Computed values

| formula | functional | remark | result |
|---|---|---|---|
| gas-phase reaction PMe2(NEt2) → PMe2 + NEt2 | a collision-limit estimate on ωB97M(2)//PBE0-D3(BJ) | not checked against measurements | log10 of an upper bound on the high-pressure rate constant in s⁻¹ (200 °C) -12.6; log10 of an upper bound on the high-pressure rate constant in s⁻¹ (300 °C) -7.0; log10 of an upper bound on the high-pressure rate constant in s⁻¹ (400 °C) -3.0 |
| gas-phase reaction AlCl2(OiPr) → AlCl2 + OiPr | a collision-limit estimate on ωB97M-V//PBE0-D3(BJ) | not checked against measurements | log10 of an upper bound on the high-pressure rate constant in s⁻¹ (200 °C) -33.4; log10 of an upper bound on the high-pressure rate constant in s⁻¹ (300 °C) -24.1; log10 of an upper bound on the high-pressure rate constant in s⁻¹ (400 °C) -17.6 |
| gas-phase reaction SnMe3(NHiPr) → SnMe3 + NHiPr | a collision-limit estimate on ωB97M(2)//PBE0-D3(BJ) | not checked against measurements | log10 of an upper bound on the high-pressure rate constant in s⁻¹ (200 °C) -14.0; log10 of an upper bound on the high-pressure rate constant in s⁻¹ (300 °C) -8.1; log10 of an upper bound on the high-pressure rate constant in s⁻¹ (400 °C) -3.9 |
| the gas-phase reaction AlMeCl2(OH2) → AlMeCl2 + H2O | a collision-limit estimate on r2SCAN-D4//PBE0-D3(BJ) | not checked against measurements | log10 of an upper bound on the high-pressure rate constant in s⁻¹ (200 °C) 6.0; log10 of an upper bound on the high-pressure rate constant in s⁻¹ (300 °C) 7.9; log10 of an upper bound on the high-pressure rate constant in s⁻¹ (400 °C) 9.2 |
| gas-phase reaction SnEt3 → SnEt2 + Et | a collision-limit estimate on ωB97M-V//PBE0-D3(BJ) | not checked against measurements | log10 of an upper bound on the high-pressure rate constant in s⁻¹ (200 °C) 2.5; log10 of an upper bound on the high-pressure rate constant in s⁻¹ (300 °C) 5.5; log10 of an upper bound on the high-pressure rate constant in s⁻¹ (400 °C) 7.5 |
| gas-phase reaction CrO3 → CrO2 + O | a collision-limit estimate on ωB97M-V//PBE0-D3(BJ) | not checked against measurements; unsure, as CCSD(T) disagrees | log10 of an upper bound on the high-pressure rate constant in s⁻¹ (200 °C) -23.7; log10 of an upper bound on the high-pressure rate constant in s⁻¹ (300 °C) -16.4; log10 of an upper bound on the high-pressure rate constant in s⁻¹ (400 °C) -11.3 |
| gas-phase reaction GeHBr3 → GeHBr2 + Br | a collision-limit estimate on PBE0-D3(BJ) | not checked against measurements | log10 of an upper bound on the high-pressure rate constant in s⁻¹ (200 °C) -17.2; log10 of an upper bound on the high-pressure rate constant in s⁻¹ (300 °C) -11.2; log10 of an upper bound on the high-pressure rate constant in s⁻¹ (400 °C) -6.9 |
| the gas-phase reaction GeMe2(OMe)2 → GeMe2(OMe) + OMe | a collision-limit estimate on PBE0-D3(BJ) | not checked against measurements | log10 of an upper bound on the high-pressure rate constant in s⁻¹ (200 °C) -21.4; log10 of an upper bound on the high-pressure rate constant in s⁻¹ (300 °C) -14.3; log10 of an upper bound on the high-pressure rate constant in s⁻¹ (400 °C) -9.3 |
| gas-phase reaction MnCp(CO)2(OH2) → MnCp(CO)2 + H2O | a collision-limit estimate on ωB97M-V//PBE0-D3(BJ) | not checked against measurements; unsure, as CCSD(T) disagrees; a ground state's spin is unsure; at the collision or kT/h limit | log10 of an upper bound on the high-pressure rate constant in s⁻¹ (300 °C) 13.1; log10 of an upper bound on the high-pressure rate constant in s⁻¹ (400 °C) 13.1 |
| gas-phase reaction HfI3 → HfI2 + I | a collision-limit estimate on CCSD(T)//PBE0-D3(BJ) | not checked against measurements | log10 of an upper bound on the high-pressure rate constant in s⁻¹ (200 °C) -22.7; log10 of an upper bound on the high-pressure rate constant in s⁻¹ (300 °C) -16.0; log10 of an upper bound on the high-pressure rate constant in s⁻¹ (400 °C) -11.3 |
| gas-phase reaction AuMe(NMe3) → AuMe + NMe3 | a collision-limit estimate on PBE0-D3(BJ) | not checked against measurements | log10 of an upper bound on the high-pressure rate constant in s⁻¹ (200 °C) 3.5; log10 of an upper bound on the high-pressure rate constant in s⁻¹ (300 °C) 6.0; log10 of an upper bound on the high-pressure rate constant in s⁻¹ (400 °C) 7.7 |
| gas-phase reaction [In(vinyl)3]2 → 2 In(vinyl)3 | a collision-limit estimate on CCSD(T)//PBE0-D3(BJ) | not checked against measurements | log10 of an upper bound on the high-pressure rate constant in s⁻¹ (200 °C) 10.0; log10 of an upper bound on the high-pressure rate constant in s⁻¹ (300 °C) 11.6; log10 of an upper bound on the high-pressure rate constant in s⁻¹ (400 °C) 12.6 |